{"formula": "Zn_Si in TiSi(210) (Si/Ti-terminated, site depth 3.4 Å)", "case": "unit-cell axes b < c < a", "xc": "BEEF-vdW on rescaled rev-vdW-DF2 geometries", "remark": "the same calculation in rev-vdW-DF2 missed its lab check on pure metals", "substitution energy (Zn taken from solid Zn, Si returned to solid Si) [eV]": 1.38, "segregation energy (from the like site 5.0 Å deep, negative if this site is favored) [eV]": 0.10}
{"formula": "hydroxylated α-cristobalite SiO₂(101) (single silanols, 4.9 OH/nm²)", "case": "band of the Mo-O stretch of O bonded to Mo (one mode per cell) at the reacting site before the step O-MoOCl3* + H2S → O-MoOCl2(SH)* + HCl (earlier: MoOCl4 binds at O-H and loses Cl as HCl), cell area 1.6 nm²", "xc": "GGA-PBEsol", "mean length of the stretching bonds [Å]": 1.658}